Simulation summary

| Formula | Symmetry | Functional | Result | measured |
|---|---|---|---|---|
| BaPd3Ge2 | Imma | DFT-r2SCAN | D_calc 8.51 g/cm³; energy above the lowest-energy combination of other phases 38 meV atom⁻¹; cohesive energy E_c 4.34 eV/atom; density of states at the Fermi energy 0.48 per eV per atom | - |
| MgNiFe4O8 | R3m | r²SCAN+U | D_calc 4.84 g/cm³; energy above the lowest-energy combination of other phases 32 meV atom⁻¹ | - |
| FN4U5 | P-1 | DFT-r2SCAN | D_calc 14.05 g/cm³; energy above the lowest-energy combination of other phases 153 meV atom⁻¹; cohesive energy E_c 6.33 eV/atom; density of states at the Fermi energy 0.69 per eV per atom | - |
| SrZnPH | P4/nmm | DFT-PBE | D_calc 4.25 g/cm³; energy above the lowest-energy combination of other phases -13 meV atom⁻¹; cohesive energy E_c 2.78 eV/atom | - |
| sodium iron arsenide | P4/nmm | r²SCAN+rVV10 | D_calc 4.58 g/cm³; energy above the lowest-energy combination of other phases -54 meV atom⁻¹; cohesive energy E_c 3.43 eV/atom | - |
| BiBr3Xe | Cmc21 | DFT-r2SCAN | D_calc 4.58 g/cm³; energy above the lowest-energy combination of other phases 97 meV atom⁻¹; cohesive energy E_c 1.84 eV/atom | - |
| Cs2F6V | Cmcm | DFT-r2SCAN | D_calc 4.35 g/cm³; cohesive energy E_c 4.50 eV/atom | - |
| Li6Mn3O16Sn5 | Pc | r²SCAN+U | D_calc 5.07 g/cm³; energy above the lowest-energy combination of other phases 42 meV atom⁻¹ | - |
| In2LaRh | Cmcm | DFT-r2SCAN | D_calc 8.42 g/cm³; energy above the lowest-energy combination of other phases -63 meV atom⁻¹; cohesive energy E_c 4.31 eV/atom; density of states at the Fermi energy 0.40 per eV per atom | - |
| N2UZr | R-3m | DFT-PBE | D_calc 11.20 g/cm³; energy above the lowest-energy combination of other phases -33 meV atom⁻¹; cohesive energy E_c 7.30 eV/atom; density of states at the Fermi energy 1.16 per eV per atom | - |
| CrCsNaO4 | P3 | DFT-r2SCAN | D_calc 3.69 g/cm³; energy above the lowest-energy combination of other phases 21 meV atom⁻¹; cohesive energy E_c 4.47 eV/atom | - |
| 3R-ZrCl2 | R3m | r²SCAN+D4 | D_calc 4.10 g/cm³; energy above the lowest-energy combination of other phases -95 meV atom⁻¹ | - |
| GeCl4 | I-43m | DFT-r2SCAN | D_calc 1.88 g/cm³; cohesive energy E_c 2.90 eV/atom | - |
| YCF | C2/m | r²SCAN+rVV10 | D_calc 4.79 g/cm³; energy above the lowest-energy combination of other phases 55 meV atom⁻¹; cohesive energy E_c 6.56 eV/atom; density of states at the Fermi energy 0.17 per eV per atom | - |
| CsMn4O8 | C2/m | r²SCAN+U | D_calc 3.79 g/cm³ | - |
| LiTbMg5 | I-4m2 | DFT-r2SCAN | D_calc 2.90 g/cm³; density of states at the Fermi energy 0.433 per eV per atom | - |
| löllingite (iron diarsenide) | - | DFT-r2SCAN | D_calc 7.59 g/cm³; energy above the lowest-energy combination of other phases -43 meV atom⁻¹; cohesive energy E_c 3.60 eV/atom | density 7.4 g/cm³ (loellingite) |
| Cl6GdIn | R-3 | DFT-r2SCAN | D_calc 3.73 g/cm³; energy above the lowest-energy combination of other phases 52 meV atom⁻¹; cohesive energy E_c 3.72 eV/atom | - |
| AgGeI3 | P3m1 | r²SCAN+D4 | D_calc 5.21 g/cm³; energy above the lowest-energy combination of other phases 54 meV atom⁻¹ | - |
| HMn2O4 | Pmn21 | r²SCAN+U | D_calc 4.45 g/cm³; energy above the lowest-energy combination of other phases 36 meV atom⁻¹; density of states at the Fermi energy 0.26 per eV per atom | - |
| Cs2Hg2I5Br | P1 | DFT-r2SCAN | D_calc 4.58 g/cm³; energy above the lowest-energy combination of other phases 20 meV atom⁻¹; cohesive energy E_c 1.98 eV/atom | - |
| BaGdLuO4 | Cmcm | DFT-r2SCAN | D_calc 7.89 g/cm³; energy above the lowest-energy combination of other phases 39 meV atom⁻¹; cohesive energy E_c 6.60 eV/atom | - |
| LiInSe2 | P-4m2 | DFT-r2SCAN | D_calc 4.44 g/cm³; energy above the lowest-energy combination of other phases 5 meV atom⁻¹; cohesive energy E_c 3.30 eV/atom | LiInSe2 (orthorhombic, Pna21): density 4.47 g/cm³ |
| Ni2Re3Ta2W2 | I4/mmm | DFT-r2SCAN | D_calc 17.64 g/cm³; cohesive energy E_c 7.27 eV/atom; density of states at the Fermi energy 0.51 per eV per atom | - |